Simulation summary

Within SevenNet-l3i5 (machine-learned potential), FeMn2Ni (P4/mmm) (remark: not the ground state; doubtful: it relaxed to a cell whose proportions differ from the given one's by over 8%) is found to have a volume per atom of 11 Å³ per atom.

CdHgTe2 (P-4m2) ((100) biaxial strain, ε = +1%) was studied in r2SCAN, where its calculated Eg^dir equals 0.257 eV.